Cu2O:Mg (N_Mg = 10^16.6 cm⁻³, T_growth = 880 °C, anion share = 1) by our DFT code (r²SCAN) -> acceptor level E_A 0.145 eV
GaN:Mg (N_Mg = 10^17.7 cm⁻³, T_growth = 700 °C, anion share = 1) by VASP (PBEsol with hybrid band edges) -> acceptor level E_A 0.529 eV
cubic GaN–AlN alloy (30% AlN, [Mg] = 10^16 cm⁻³) grown at 960 °C and anion share 1 by HSE (33% exact exchange) -> acceptor level E_A 0.570 eV
crystal of GeO2 with aluminum doping of 10^18.3 per cm³, thermally annealed at 800 °C following 1000 °C growth at anion share 0.9 under hydrogen at 10^−0.5 bar by HSE (33% exact exchange) with charged-cell correction (remark: hydrogen from H2 or its compound with the anion, whichever gives it the lower chemical potential) -> acceptor level E_A 0.692 eV
800 °C-annealed GaN with an AlN content of 32% and zinc doping of 10^15.5 cm⁻³ (growth conditions: 800 °C, anion share 1, 10^0 bar hydrogen) by VASP (PBEsol with hybrid band edges) (remark: hydrogen from H2 or its compound with the anion, whichever gives it the lower chemical potential) -> acceptor level E_A 1.02 eV
475 °C-annealed GaP with a GaAs content of 25% and beryllium doping of 10^17.25 cm⁻³ (growth conditions: 600 °C, anion share 0.4, 10^−1 bar hydrogen) by HSE (33% exact exchange) with charged-cell correction -> acceptor level E_A 0.0345 eV
crystal of ZnO with lithium doping of 10^18 per cm³, thermally annealed at 1050 °C following 1050 °C growth at anion share 1 under hydrogen at 10^0 bar by HSE (33% exact exchange) with charged-cell correction (remark: hydrogen from H2 or its compound with the anion, whichever gives it the lower chemical potential) -> acceptor level E_A 0.499 eV
950 °C-annealed GaN with an AlN content of 25% and magnesium doping of 10^16 cm⁻³ (growth conditions: 950 °C, anion share 1, 10^0 bar hydrogen) by VASP (PBEsol with hybrid band edges) (remark: hydrogen from H2 or its compound with the anion, whichever gives it the lower chemical potential) -> acceptor level E_A 0.702 eV